Calculated properties

[transition-state theory on HSE06-D3(BJ)//r2SCAN+rVV10] α-cristobalite SiO2(101) with 4.9 × 10¹⁴ OCH3 cm⁻², etch step (*O)3Si(OCH3) + HF(g) + H2O(g) → (*O)2SiF(OCH3) + *OH + H2O(g) (HF breaking the Si-O back bond, with H2O as the proton's relay), simulation cell of 1.63 nm² (remark: r2SCAN+rVV10 missed its lab check on barriers; the products lie above the transition state): log10 of the elementary-step rate constant in s⁻¹ from the adsorbed state at T = 25 °C = -13.5, log10 of the elementary-step rate constant in s⁻¹ from the adsorbed state at T = 250 °C = -2.9, log10 of the elementary-step rate constant in s⁻¹ from the adsorbed state at T = 600 °C = 2.7